First-principles data

At the transition-state theory on optB88-vdW//r2SCAN+rVV10 level, the reaction [C2H2N3]* + HfCp(NMe2)3 → NMe2* + [C2H2N3]Hf(C5H5)(NMe2)2* (HfCp(NMe2)3 = (cyclopentadienyl)tris(dimethylamido)hafnium) at a full inhibitor layer of 1,2,4-triazole (bound by triazole + OH* → C2H2N3* + H2O; 4.2 per nm²), less one molecule per cell, on amorphous HfO2 with 6.7 OH per nm² (1.19 nm² cell, gas at 10 Pa) (remark: not checked against measurements; an unconfirmed saddle; one patch of a glass that a learned potential made; the product can fall back, so it assumes a further step that takes 1 s; with estimated vibrations) shows a base-10 logarithm of the per-site net rate in s⁻¹ at 150 °C, assuming no competing reactions of -10.6, a base-10 logarithm of the per-site net rate in s⁻¹ at 250 °C, assuming no competing reactions of -11.2 and a base-10 logarithm of the per-site net rate in s⁻¹ at 350 °C, assuming no competing reactions of -12.4.

At the transition-state theory on optB88-vdW//r2SCAN+rVV10 level, the reaction Mo(NMe2)3* + H2 → MoH(NMe2)2* + HNMe2 on Si(100)-(2×1), with one H on each dimer atom, carrying the product of Si-H* + Mo(NMe2)4 → Si-Mo(NMe2)3* + HNMe2 (1.18 nm² slab cell, gas phase at 10 Pa) (remark: not checked against measurements; a lower path may exist; the precursor's own reaction is doubtful) shows a base-10 logarithm of the per-site net rate in s⁻¹ at 150 °C, assuming no competing reactions of -8.7, a base-10 logarithm of the per-site net rate in s⁻¹ at 250 °C, assuming no competing reactions of -6.5, a base-10 logarithm of the per-site net rate in s⁻¹ at 350 °C, assuming no competing reactions of -5.0 and a base-10 logarithm of the per-site net rate in s⁻¹ at 450 °C, assuming no competing reactions of -3.9.

At the transition-state theory on r2SCAN+rVV10 level, the reaction [C4H7O]* + Ru(tmm)(CO)3 → [C4H7O]Ru(tmm)(CO)2* + CO (Ru(tmm)(CO)3 = tricarbonyl(trimethylenemethane)ruthenium) at a full inhibitor layer of butanal (bound by butanal → C4H7O* + ½ H2; 5.9 per nm²), less one molecule per cell, on bare (110) face of molybdenum (1.54 nm² slab cell, gas phase at 10 Pa) (remark: not checked against measurements; from a constrained structure, not a true saddle; the final products' energy is unknown; with estimated vibrations) shows a base-10 logarithm of the per-site net rate in s⁻¹ at 150 °C, assuming no competing reactions of -33.4, a base-10 logarithm of the per-site net rate in s⁻¹ at 250 °C, assuming no competing reactions of -27.6 and a base-10 logarithm of the per-site net rate in s⁻¹ at 350 °C, assuming no competing reactions of -23.6.

According to transition-state theory on rev-vdW-DF2//r2SCAN+rVV10, the reaction MoO2Cl2 → MoOCl2* + O* at a full inhibitor layer of aniline (bound by aniline → C6H6N* + ½ H2; 4.3 per nm²) on clean NiAl(110) (0.92 nm² slab cell, gas phase at 10 Pa) (remark: not checked against measurements; from a constrained structure, not a true saddle; the inhibitors move aside, over an unknown barrier; the top may be a constrained point on the way into the layer; with estimated vibrations) has a base-10 logarithm of the per-site net rate in s⁻¹ at 250 °C, assuming no competing reactions of -11.8, a base-10 logarithm of the per-site net rate in s⁻¹ at 400 °C, assuming no competing reactions of -9.3 and a base-10 logarithm of the per-site net rate in s⁻¹ at 550 °C, assuming no competing reactions of -8.8.

According to transition-state theory on rev-vdW-DF2//r2SCAN+rVV10, the reaction Hf(OiPr)4 → Hf(OiPr)3* + OiPr* (Hf(OiPr)4 = tetraisopropoxohafnium) at a full inhibitor layer of acetic acid (bound by AcOH → C2H3O2* + ½ H2; 6.7 per nm²), less one molecule per cell, on bare Cu(111) (1.48 nm² cell, gas at 10 Pa) (remark: not checked against measurements; the inhibitors move aside, over an unknown barrier; the product can fall back, so it assumes a further step that takes 1 s; with estimated vibrations) has a base-10 logarithm of the per-site net rate in s⁻¹ at 150 °C, assuming no competing reactions of -20.7, a base-10 logarithm of the per-site net rate in s⁻¹ at 250 °C, assuming no competing reactions of -19.8 and a base-10 logarithm of the per-site net rate in s⁻¹ at 350 °C, assuming no competing reactions of -19.1.

At the transition-state theory on rev-vdW-DF2//r2SCAN+rVV10 level, the reaction Si-H* + Hf(NMe2)4 → Si-NMe2* + HfH(NMe2)3 (Hf(NMe2)4 = tetrakis(dimethylamido)hafnium) on β-Si3N4(0001) with 6.0 Si-H and 6.0 NH per nm² (1.50 nm² cell, gas at 10 Pa) (remark: this method missed its lab check on sticking probabilities; with estimated vibrations) shows a base-10 logarithm of the per-site net rate in s⁻¹ at 150 °C, assuming no competing reactions of -15.8, a base-10 logarithm of the per-site net rate in s⁻¹ at 250 °C, assuming no competing reactions of -14.2, a base-10 logarithm of the per-site net rate in s⁻¹ at 350 °C, assuming no competing reactions of -13.0 and a base-10 logarithm of the per-site net rate in s⁻¹ at 450 °C, assuming no competing reactions of -12.2.

At the transition-state theory on optB88-vdW//r2SCAN+rVV10 level, the reaction HfCl4 → HfCl3* + Cl* at a full inhibitor layer of butylphosphonic acid (bound by BuPO3H2 → PC4H10O3* + ½ H2; 4.8 per nm²) on bare Pt(111) (1.67 nm² cell, gas at 10 Pa) (remark: not checked against measurements; from a constrained structure, not a true saddle; the final products' energy is unknown; the inhibitors move aside, over an unknown barrier; with estimated vibrations) shows a base-10 logarithm of the per-site net rate in s⁻¹ at 150 °C, assuming no competing reactions of -20.3, a base-10 logarithm of the per-site net rate in s⁻¹ at 250 °C, assuming no competing reactions of -16.5 and a base-10 logarithm of the per-site net rate in s⁻¹ at 350 °C, assuming no competing reactions of -13.9.

At the transition-state theory on rev-vdW-DF2//r2SCAN+rVV10 level, the reaction Ru(dmbd)(CO)3 → Ru(dmbd)(CO)2* + CO (Ru(dmbd)(CO)3 = tricarbonyl(2,3-dimethylbutadiene)ruthenium) on TiN(111):NH (one NH in each N site of the next layer to grow) (0.93 nm² slab cell, gas phase at 10 Pa) (remark: this method missed its lab check on sticking probabilities; a product has no bond to the surface, and might desorb; the saddle may be that of another motion) shows a base-10 logarithm of the per-site net rate in s⁻¹ at 150 °C, assuming no competing reactions of -12.9, a base-10 logarithm of the per-site net rate in s⁻¹ at 250 °C, assuming no competing reactions of -10.4, a base-10 logarithm of the per-site net rate in s⁻¹ at 350 °C, assuming no competing reactions of -8.6 and a base-10 logarithm of the per-site net rate in s⁻¹ at 450 °C, assuming no competing reactions of -7.4.